Compound; Symmetry; Case; Method; Remark; Result
CoPt2; Cmcm; (0 0 1) surface plane, t_film = 9.5 Å; DFT (r2SCAN); -; "density of states within about 0.2 eV of the Fermi level 0.829 states/eV per atom; spin polarisation near the Fermi level -38.38 %; largest spin moment on one atom 2.233 μB"
In3BiTe4; I4/mmm; -; hybrid DFT (HSE06); -; density of states within about 0.2 eV of the Fermi level 0.460 states/eV per atom
SrMg5Pd2; Immm; (010) surface, 8.2 Å film; DFT (r2SCAN); doubtful; density of states within about 0.2 eV of the Fermi level 0.481 states/eV per atom
Nb5C2; C2/c; (1 1 0) surface plane, t_film = 10.0 Å; DFT (PBEsol); -; density of states within about 0.2 eV of the Fermi level 0.628 states/eV per atom
Ta3Al2; P4/mbm; (1 0 0) surface plane, t_film = 10.4 Å; HISS+SOC; -; density of states within about 0.2 eV of the Fermi level 0.453 states/eV per atom
PtAl2; -; (311) film, about 7 Å thick, with In for the outermost Al; HISS; -; density of states within about 0.2 eV of the Fermi level 0.420 states/eV per atom
BaPd4Ge4; I4/m; (001) surface, 9.5 Å film; DFT (r2SCAN); -; density of states within about 0.2 eV of the Fermi level 0.576 states/eV per atom
Sc2AsSe; R-3m; (11-20) surface plane, t_film = 7.6 Å; r2SCAN+SOC; -; density of states within about 0.2 eV of the Fermi level 0.605 states/eV per atom
TaPd2Zn; P4/mmm; -; hybrid DFT (HSE06); -; "density of states within about 0.2 eV of the Fermi level 0.386 states/eV per atom; mean Fermi velocity 6.702 10⁵ m/s"
CoGa2Al6; P-62m; (10-10) surface, 11.8 Å film; HSE03; -; density of states within about 0.2 eV of the Fermi level 0.344 states/eV per atom
Mg3PdZn; C2/m; (1 1 0) surface plane, t_film = 8.7 Å; MS-B86bl; doubtful; density of states within about 0.2 eV of the Fermi level 0.398 states/eV per atom
CoNiCu3; R3m; (11-20) surface plane, t_film = 7.4 Å; DFT (PBEsol); -; "density of states within about 0.2 eV of the Fermi level 0.868 states/eV per atom; spin polarisation near the Fermi level -50.73 %; largest spin moment on one atom 1.786 μB"
TaMo2S6; Cm; sheet, 2-layer slab; vdW-DF3-opt2; -; density of states within about 0.2 eV of the Fermi level 0.323 states/eV per atom
YInBi2; P4/mmm; -; DFT (r2SCAN); -; "density of states within about 0.2 eV of the Fermi level 0.476 states/eV per atom; mean Fermi velocity 7.247 10⁵ m/s"
TiRu2Si; Fm-3m; (110) surface, 18.9 Å film; DFT-LDA; -; density of states within about 0.2 eV of the Fermi level 0.257 states/eV per atom
Au3Ag7; C2/m; -; r2SCAN+SOC; -; density of states within about 0.2 eV of the Fermi level 0.270 states/eV per atom